{"formula": "MoC", "sg": "#187", "case": "Ir_{Mo}", "xc": "RPBE on r2SCAN geometries", "remark": "not checked against measurements", "Ir impurity formation energy, referenced to bulk Ir and bulk Mo [eV]": 1.50}
{"formula": "NbB2", "sg": "P6/mmm", "case": "interstitial Be", "xc": "optB86b-vdW on r2SCAN geometries", "remark": "not checked against measurements; it pushes an atom of B off its site", "solution energy of Be relative to bulk Be [eV]": 4.92}
{"formula": "ZrSi2", "sg": "Cmcm", "case": "W on Zr's site", "xc": "PBEsol on r2SCAN geometries", "remark": "not checked against measurements", "W impurity formation energy, referenced to bulk W and bulk Zr [eV]": 2.74}
{"formula": "TaSi2", "sg": "#180", "case": "Cl_{i}, most stable site, Cl next to 6 Si and 2 Ta, host Si displaced off the lattice sites, Cl taken from HCl with release of H2", "xc": "r2SCAN meta-GGA", "remark": "not checked against measurements", "solution energy E_sol excluding zero-point energy [eV]": 7.66, "zero-point-corrected energy of solution ΔE_sol [eV]": 7.66}
{"formula": "NbAl3", "sg": "#139", "case": "Hf_{Nb}", "xc": "RPBE on r2SCAN geometries", "remark": "not checked against measurements", "Hf impurity formation energy, referenced to bulk Hf and bulk Nb [eV]": 0.35}
{"formula": "TiSi2", "sg": "#70", "case": "Cd_{Ti}", "xc": "PBEsol on r2SCAN geometries", "remark": "not checked against measurements", "Cd impurity formation energy, referenced to bulk Cd and bulk Ti [eV]": 4.05}
{"formula": "TiSi", "sg": "#62", "case": "Co_{Si}", "xc": "optB86b-vdW on r2SCAN geometries", "remark": "not checked against measurements", "Co impurity formation energy, referenced to bulk Co and bulk Si [eV]": 1.09}
{"formula": "NbC", "sg": "Fm-3m", "case": "Ir on C's site, rich limits set by the pure elements or spontaneous vacancies, ignoring other compounds", "xc": "r2SCAN meta-GGA", "remark": "not checked against measurements", "Ir impurity formation energy in the Nb-rich limit, referenced to bulk Ir [eV]": 4.15, "Ir impurity formation energy in the C-rich limit, referenced to bulk Ir [eV]": 4.21}
{"formula": "IrO2", "sg": "P42/mnm", "case": "Ar trapped at a vacancy of O, Ar next to 3 Ir and 6 O, including the vacancy's formation, Ar taken from Ar gas, removed O referred to the pure element", "xc": "PBEsol on rescaled r2SCAN geometries", "remark": "not checked against measurements", "solution energy E_sol excluding zero-point energy [eV]": 8.50, "energy of solution corrected for zero-point vibrations using r2SCAN frequencies [eV]": 8.55}
{"formula": "Al", "sg": "#225", "case": "S_{i}, most stable site, S next to 4 Al, S taken from H2S with release of H2", "xc": "r2SCAN+rVV10 on rescaled r2SCAN geometries", "remark": "not checked against measurements", "solution energy E_sol excluding zero-point energy [eV]": 2.15, "energy of solution corrected for zero-point vibrations using r2SCAN frequencies [eV]": 2.08}
{"formula": "HfC", "sg": "#225", "case": "W_{i}", "xc": "PBEsol on r2SCAN geometries", "remark": "not checked against measurements", "solution energy of W relative to bulk W [eV]": 10.27}
{"formula": "CoSi2", "sg": "#225", "case": "P bound to the Si vacancy, P next to 4 Co and 6 Si, including the vacancy's formation, P taken from P2 gas, removed Si referred to the pure element", "xc": "r2SCAN+rVV10 on rescaled r2SCAN geometries", "remark": "not checked against measurements", "solution energy E_sol excluding zero-point energy [eV]": -1.13, "energy of solution corrected for zero-point vibrations using r2SCAN frequencies [eV]": -1.09}
{"formula": "added Ir atom in a-CaMgSi2O6", "case": "charge +1, Fermi level at mid-gap, mean over cells' lowest sites", "xc": "PBEsol on r2SCAN geometries", "remark": "not checked against measurements; a learned potential made the glass", "E_sol (ref. bulk Ir) [eV]": 3.88, "solution energy (atomic Ir reference) [eV]": -4.49}
{"formula": "Nb2N", "sg": "#162", "case": "Pt_{Nb}", "xc": "r2SCAN meta-GGA", "remark": "not checked against measurements", "Pt impurity formation energy, referenced to bulk Pt and bulk Nb [eV]": 2.40}
{"formula": "Mo3Si", "sg": "#223", "case": "Sn_{Mo}", "xc": "PBEsol on r2SCAN geometries", "remark": "not checked against measurements", "Sn impurity formation energy, referenced to bulk Sn and bulk Mo [eV]": 3.23}
{"formula": "added tin atom in amorphous SiO2 with OH/Si = 1/6", "case": "charge +1, Fermi level at mid-gap, mean over cells' lowest sites", "xc": "r2SCAN meta-GGA", "remark": "not checked against measurements; the glass is a bond-switching model", "E_sol (ref. bulk Sn) [eV]": 1.71, "solution energy (atomic Sn reference) [eV]": -1.42}